| crystal | space group | system | theory | frequency ω at which the normalized cumulative κL reaches 50% [cm^-1] | frequency ω at which the normalized cumulative κL reaches 90% [cm^-1] |
|---|---|---|---|---|---|
| K3NpO4(O2) | P2_1/c | at 300 kelvin | r2SCAN | 42 | 540 |
| SnP2O6F2 | P-3 | at 600 K | r2SCAN+rVV10 | 52 | 174 |
| InSbO4 (indium antimonate) | P2_1/c | at 600 kelvin | r2SCAN | 81 | 207 |
| PbSb2Te4 | R-3m | at 300 kelvin | r2SCAN+rVV10 | 30 | 95 |
| LaBiSe3 | P2_1/m | at 300 kelvin | r2SCAN+rVV10 | 32 | 114 |
| K2Co(H2P2O7)2·2H2O | P-1 | at 300 K | r2SCAN+U | 43 | 219 |
| Sr3YRhO6 | R-3c | at 600 kelvin | r2SCAN | 76 | 208 |
| Ca2InNbO6 | P2_1/c | at 600 kelvin | r2SCAN | 65 | 236 |